Simulation summary

LaBO3(100) (Pnma) covered by SrCl2(111) (Fm-3m) was studied in r²SCAN+rVV10 with HSE06 band edges, where its valence band offset ΔEv (positive if lower in LaBO3) equals 1.04 eV and its conduction band offset ΔEc (positive if lower in LaBO3) equals 0.951 eV.
Fd-3m Si(111) on P63/mmc GaSe(0001), fit 2 was studied in r²SCAN+rVV10 with HSE06 band edges, where its valence band offset ΔEv (positive if lower in GaSe) equals 0.618 eV and its conduction band offset ΔEc (positive if lower in GaSe) equals -0.0600 eV. In experiments on the interface of Si with GaSe, the valence band offset is 0.74 eV (in size) and the conduction band offset is 0.2 eV (in size, amorphous Si on cleaved GaSe, photoemission).
Pna21 BiInO3(010) on Imma Zn2SnO4(010) [spinel (110)] was studied in r²SCAN+rVV10 with HSE06 band edges, where its valence band offset ΔEv (positive if lower in Zn2SnO4) equals -0.0912 eV and its conduction band offset ΔEc (positive if lower in Zn2SnO4) equals 0.932 eV.
F-43m HfPdSn(110) on F-43m AlAs(110) was studied in r²SCAN+rVV10 with HSE06 band edges, where its valence band offset ΔEv (positive if lower in AlAs) equals 0.791 eV and its conduction band offset ΔEc (positive if lower in AlAs) equals -0.608 eV.
Within r²SCAN+rVV10 with HSE06 band edges, I-42d CuAlTe2(110) on F-43m CuI(110) is found to have a valence band offset ΔEv (positive if lower in CuI) of 0.439 eV and a conduction band offset ΔEc (positive if lower in CuI) of -0.00546 eV.
Fm-3m RbF(100) on R-3 La4Ti3O12(10-14) was studied in r²SCAN+rVV10 with HSE06 band edges, where its valence band offset ΔEv (positive if lower in La4Ti3O12) equals -3.30 eV and its conduction band offset ΔEc (positive if lower in La4Ti3O12) equals -0.0528 eV.
Within r²SCAN+rVV10 with HSE06 band edges, BaSnO3(100) (Pm-3m) covered by LiF(100) (Fm-3m) is found to have a valence band offset ΔEv (positive if lower in BaSnO3) of -2.68 eV and a conduction band offset ΔEc (positive if lower in BaSnO3) of 6.58 eV.
Within r²SCAN+rVV10 with HSE06 band edges, P-3m1 La2O3(0001) on P-3m1 Ba5Nb4O15(0001) is found to have a valence band offset ΔEv (positive if lower in Ba5Nb4O15) of 0.606 eV and a conduction band offset ΔEc (positive if lower in Ba5Nb4O15) of 1.78 eV.
Fm-3m RbF(100) on Pnma Sb2Se3(100) was studied in r²SCAN+rVV10 with HSE06 band edges, where its valence band offset ΔEv (positive if lower in Sb2Se3) equals -2.41 eV and its conduction band offset ΔEc (positive if lower in Sb2Se3) equals 3.99 eV.
Within r²SCAN+rVV10 with HSE06 band edges, Fm-3m Na2O(111) on Pnma Ca3SiO(110) is found to have a valence band offset ΔEv (positive if lower in Ca3SiO) of -2.87 eV and a conduction band offset ΔEc (positive if lower in Ca3SiO) of 0.172 eV.
HfZrO4(102) (P21) [ferroelectric hafnia (210)] covered by CaPtF6(01-12) (R-3) was studied in r²SCAN+rVV10 with HSE06 band edges, where its valence band offset ΔEv (positive if lower in HfZrO4) equals -1.19 eV and its conduction band offset ΔEc (positive if lower in HfZrO4) equals -2.27 eV.
Within r²SCAN+rVV10 with HSE06 band edges, Pm-3m KMgF3(100) on P42/mnm TiO2(100) is found to have a valence band offset ΔEv (positive if lower in TiO2) of -1.98 eV and a conduction band offset ΔEc (positive if lower in TiO2) of 4.44 eV.
Within r²SCAN+rVV10 with HSE06 band edges, HfSe3(001) (P21/m) covered by GeSe(001) (Pnma) is found to have a valence band offset ΔEv (positive if lower in HfSe3) of 0.824 eV and a conduction band offset ΔEc (positive if lower in HfSe3) of 1.33 eV.
Within r²SCAN+rVV10 with HSE06 band edges, SrCu2O2(100) (I41/amd) covered by Ga2O3(01-12) (R-3c) is found to have a valence band offset ΔEv (positive if lower in SrCu2O2) of -2.01 eV and a conduction band offset ΔEc (positive if lower in SrCu2O2) of -0.468 eV.
PtGeSe(010) (Pca21) covered by Ga2O3(100) (C2/m) was studied in r²SCAN+rVV10 with HSE06 band edges, where its valence band offset ΔEv (positive if lower in PtGeSe) equals -1.79 eV and its conduction band offset ΔEc (positive if lower in PtGeSe) equals 1.48 eV.
Ca2Sn(001) (Pnma) covered by SrO(100) (Fm-3m) was studied in r²SCAN+rVV10 with HSE06 band edges, where its valence band offset ΔEv (positive if lower in Ca2Sn) equals -4.24 eV and its conduction band offset ΔEc (positive if lower in Ca2Sn) equals 0.151 eV.
Within r²SCAN+rVV10 with HSE06 band edges, Fm-3m AgCl(100) on Pnma PbCl2(001) is found to have a valence band offset ΔEv (positive if lower in PbCl2) of 1.47 eV and a conduction band offset ΔEc (positive if lower in PbCl2) of -0.429 eV.
NbRuSb(110) (F-43m) covered by ZnTe(110) (F-43m) was studied in r²SCAN+rVV10 with HSE06 band edges, where its valence band offset ΔEv (positive if lower in NbRuSb) equals -0.825 eV and its conduction band offset ΔEc (positive if lower in NbRuSb) equals 0.215 eV.
Within r²SCAN+rVV10 with HSE06 band edges, SrSiO3(10-1) (C2/c) covered by BaNiF6(11-20) (R-3m) is found to have a valence band offset ΔEv (positive if lower in SrSiO3) of -2.27 eV and a conduction band offset ΔEc (positive if lower in SrSiO3) of -4.74 eV.
InTaO4(110) (P2/c) covered by LiCl(100) (Fm-3m) was studied in r²SCAN+rVV10 with HSE06 band edges, where its valence band offset ΔEv (positive if lower in InTaO4) equals 0.474 eV and its conduction band offset ΔEc (positive if lower in InTaO4) equals 3.01 eV.
GaN(110) (F-43m) covered by CaMg2N2(0001) (P-3m1) was studied in r²SCAN+rVV10 with HSE06 band edges, where its valence band offset ΔEv (positive if lower in GaN) equals 0.198 eV and its conduction band offset ΔEc (positive if lower in GaN) equals 0.500 eV.
F-43m GaP(110) on Fd-3m La2Hf2O7(110) was studied in r²SCAN+rVV10 with HSE06 band edges, where its valence band offset ΔEv (positive if lower in La2Hf2O7) equals 2.62 eV and its conduction band offset ΔEc (positive if lower in La2Hf2O7) equals -1.07 eV.
Within r²SCAN+rVV10 with HSE06 band edges, CaCd2Sb2(0001) (P-3m1) covered by ZnSe(111)A (F-43m), lattice match 2 is found to have a valence band offset ΔEv (positive if lower in CaCd2Sb2) of -1.12 eV and a conduction band offset ΔEc (positive if lower in CaCd2Sb2) of 0.640 eV.
Within r²SCAN+rVV10 with HSE06 band edges, RbYS2(0001) (R-3m) covered by NaBr(100) (Fm-3m) is found to have a valence band offset ΔEv (positive if lower in RbYS2) of -4.26 eV and a conduction band offset ΔEc (positive if lower in RbYS2) of -2.14 eV.